DFT results

1. cyclo[C(CH(CH₃)₂)CH₂CH₂CH(CH₃)CHCH]* → cyclo[C(CH(CH₃)₂)CH₂CH₂C(CH₃)CHCH]* + H* on Ru(101̄1): harmonic transition-state theory on rev-vdW-DF2 (remark: this method missed its lab check on barriers) log10 of the forward rate constant in s⁻¹ at 200 °C 12.8, log10 of the forward rate constant in s⁻¹ at 300 °C 12.9, log10 of the forward rate constant in s⁻¹ at 400 °C 13.0, 300 °C reverse rate constant per site at unit coverages, log10(k/s⁻¹) 6.8
2. wurtzite-structure GaN containing 25 at.% zinc and 8.33 at.% molybdenum relative to total cations, cell and ions relaxed to zero stress, single Ga₃₂Zn₁₂Mo₄N₄₈ SQS cell: DFT (PBEsol) (remark: not checked against measurements) cell length a 3.220 Å, lattice constant c 5.225 Å